Crystal	Case	Functional	Greatest force pulling the AlF back [eV/Å]	Rise of the AlF at the greatest force [Å]	Angle of its flight from the normal (as the AlF comes clear) [degrees]	Kinetic energy of its lateral motion (as the AlF comes clear) [eV]	Kinetic energy of its rotation and vibration (as the AlF comes clear) [eV]	Kinetic energy of the slab (as the AlF comes clear) [eV]
initially bare α-Al2O3(0001), then modified (O replaced by 2 F: 0.7 per nm²)	recoil ejection of AlF from the surface, kick along the outward normal to the group AlF as a whole, which has 2 Al-O and 1 Al-F bonds to the surface and whose Al lies 1.63 Å below the highest atom, 1.37 nm² cell at 0 K, one trajectory after a recoil of 15.34 eV	r2SCAN molecular dynamics	8.67	1.02	26	0.25	0.03	1.47